Calculated properties

ZrIrAl (space group P-62m) / PET-MAD-S 1.6 (machine-learned potential) / bulk modulus B 160 GPa
Cu6TiY2 (space group P6/mmm) / PET-OMat-S (machine-learned potential) / bulk modulus B 85 GPa
InV2Hf (space group P4/mmm), in the HfZr2In lattice / DFT (PBEsol) / bulk modulus B 25 GPa
InZnPTe (space group R3m) / r2SCAN meta-GGA / bulk modulus B 59 GPa
CuAcTeO6 (space group P312) / SevenNet-l3i5 (machine-learned potential) / bulk modulus B 116 GPa
AgLuSe2 (space group P-421m) / PET-OMat-S+D3(BJ) (machine-learned potential) / bulk modulus B 60 GPa
InAg8 (space group I4/mmm) / PET-OMAD-S (machine-learned potential) / bulk modulus B 107 GPa
In4Al2P5As (space group P3m1) / SevenNet-0+D3(BJ) (machine-learned potential) / bulk modulus B 70 GPa
Nb5Sn3C (space group P63/mcm) / SevenNet-0 (machine-learned potential) / bulk modulus B 125 GPa
SnGa2MgO6 (space group R3) / SevenNet-0 (machine-learned potential) / bulk modulus B 164 GPa
Ag2Zn3Al3 (space group R32) / r2SCAN meta-GGA / bulk modulus B 96 GPa
Hg3BeS4 (space group P-43m) / r2SCAN meta-GGA / bulk modulus B 67 GPa
Y4SeO2 (space group R-3m) / MACE-MPA-0 (machine-learned potential) / bulk modulus B 87 GPa
CaBi2S4 (space group R-3m) / DFT-LDA / bulk modulus B 56 GPa
C18H10Te4 (space group P-1) / rVV10 / bulk modulus B 18 GPa
AlNiCoTi (space group P4222) / MACE-MPA-0 (machine-learned potential) / bulk modulus B 164 GPa
TiIrGe (space group P-6m2) / HISS / bulk modulus B 234 GPa
Ti3MoPb2 (space group Cmmm) / SevenNet-l3i5 (machine-learned potential) / bulk modulus B 88 GPa
Zn4Pt3 (space group R-3m) / HSE06 hybrid DFT / bulk modulus B 143 GPa
SnSr3Te4 (space group Pmm2) / PET-OMat-S (machine-learned potential) / bulk modulus B 31 GPa
Ni2PtCoW2 (space group P4mm) / DFT-LDA / bulk modulus B 295 GPa
Cd5HfSc4 (space group P4/mmm) / DFT (PBEsol) / bulk modulus B 82 GPa
LiGdMg2 (space group I4/mmm) / HSE06 hybrid DFT / bulk modulus B 31 GPa
RuNbLiGe (space group F-43m), in the LiNbRuSi lattice / GAM / bulk modulus B 216 GPa